Computed values

Compound	Space group	System	Theory	CO adsorption energy (HSE06+D4) [eV]
GdK3Br6 (10-1) surface	C2	-	the study of adsorption in HSE06+D4 (starting from r2SCAN+rVV10's structures)	-0.501
KGaSb$_4$(101)	Pnma, orthorhombic	-	the study of adsorption in HSE06+D4 (starting from r2SCAN's structures)	-0.31
In2Ga3P3S3	Pmm2	(010) surface	the study of adsorption in HSE06+D4 (starting from r2SCAN's structures)	-0.52
K2NaAlP2	Ibam	(010) surface	the study of adsorption in HSE06+D4 (starting from r2SCAN's structures)	-0.28